At the rev-vdW-DF2 level, Hf in place of one Ru atom 4.2 Å below the Al/Ru-terminated RuAl(110) surface shows a height h of Hf above the top atoms of the bare surface of -4.11 angstrom, a shift of Hf from its lattice site of 0.11 angstrom, a distance from the hafnium atom to its nearest aluminum neighbor of 2.75 angstrom, a distance from the hafnium atom to its nearest ruthenium neighbor of 2.78 angstrom, a q_Bader(Hf) of 1.12 e and a maximum host-atom displacement of 0.30 angstrom.